When Au5Ta (space group #38) is calculated with HISS, the density of electronic states g(E) within roughly 0.4 eV on either side of the Fermi level is 0.390 states/eV per atom.

We ran r2SCAN+SOC on Sc4ZnN3 (space group P63/mmc) and found that its density of electronic states g(E) within roughly 0.4 eV on either side of the Fermi level is 0.362 states/eV per atom.

When Hf2S4Se2Ta (space group #156) is calculated with OFR2, the density of electronic states g(E) within roughly 0.4 eV on either side of the Fermi level is 0.285 states/eV per atom.

When RhTe2Y6 (space group #157) is calculated with r2SCAN+SOC, the density of electronic states g(E) within roughly 0.4 eV on either side of the Fermi level is 0.946 states/eV per atom.

When a neutral Ni vacancy defect (Vac_{Ni}) (site 4 of 4) in Ir3Ni4PtSi8 (space group #6) (32 atoms per supercell) is calculated with HSE12, the density of electronic states g(E) within roughly 0.4 eV on either side of the Fermi level is 0.159 states/eV per atom.

When Ta replacing Ti (Ta_{Ti}) (15-fold site) in Sn3Ti5 (space group #193) (sublattice concentration 1/20) is calculated with optB88-vdW, the density of electronic states g(E) within roughly 0.4 eV on either side of the Fermi level is 0.932 states/eV per atom.

We ran r2SCAN+SOC on a neutral P interstitial (P_{i}) in Al2GaN2P (space group #156) (24 atoms per supercell) and found that its density of electronic states g(E) within roughly 0.4 eV on either side of the Fermi level is 0.072 states/eV per atom.

We ran GGA-PBEsol on P substituting for Se (next to 4 Mo) in NaMo6Se8 (space group R-3) (1 in 16) and found that its density of electronic states g(E) within roughly 0.4 eV on either side of the Fermi level is 0.510 states/eV per atom.

We ran MGGAC on LaZnSi (space group Cmcm) and found that its density of electronic states g(E) within roughly 0.4 eV on either side of the Fermi level is 0.563 states/eV per atom.

When a neutral S vacancy defect (Vac_{S}) (site 6 of 6) in MoS3SeTa (space group #156) (36 atoms per supercell) is calculated with r2SCAN+D3(BJ), the density of electronic states g(E) within roughly 0.4 eV on either side of the Fermi level is 0.279 states/eV per atom.

When AgCo4Nb (space group #216) is calculated with GGA-PBEsol, the density of electronic states g(E) within roughly 0.4 eV on either side of the Fermi level is 1.301 states/eV per atom, the spin polarization P close to the Fermi level is -48.27 %, the maximum local spin moment is 0.835 Bohr magnetons, the magnetocrystalline anisotropy energy (positive for an easy axis) is 0.000 meV atom⁻¹, the magnetocrystalline anisotropy energy per unit volume (positive values favor an easy axis) is 0.000 MJ/m³ and the orbital moment of the most magnetic element is 0.058 Bohr magnetons.

We ran HSE06 hybrid DFT on CoFe6Ge (space group #12) and found that its density of electronic states g(E) within roughly 0.4 eV on either side of the Fermi level is 0.216 states/eV per atom, its spin polarization P close to the Fermi level is -3.59 % and its maximum local spin moment is 3.203 Bohr magnetons.

When a neutral La interstitial in La4PdAg3 (space group Pmm2) (32-atom cell) is calculated with optB88-vdW, the density of electronic states g(E) within roughly 0.4 eV on either side of the Fermi level is 0.973 states/eV per atom.

When Sb replacing Sn (Sb_{Sn}) (next to 12 Nb) in AsNb10Sn3Ta2 (space group #47) (sublattice concentration 1/6) is calculated with r2SCAN+SOC, the density of electronic states g(E) within roughly 0.4 eV on either side of the Fermi level is 0.890 states/eV per atom.

When neutral Sn on the Zr site (Sn_{Zr}) (site 2 of 2) in SnZr2 (space group #62) (24 atoms per supercell) is calculated with HSE12s, the density of electronic states g(E) within roughly 0.4 eV on either side of the Fermi level is 0.605 states/eV per atom.

When a neutral H interstitial defect (H_{i}) in MnPtRh6 (space group #47) (32 atoms per supercell) is calculated with GGA-PBEsol, the density of electronic states g(E) within roughly 0.4 eV on either side of the Fermi level is 1.275 states/eV per atom, the spin polarization P close to the Fermi level is 0.02 %, the cell spin magnetic moment is 0.465 Bohr magnetons and the maximum local spin moment is 2.808 Bohr magnetons.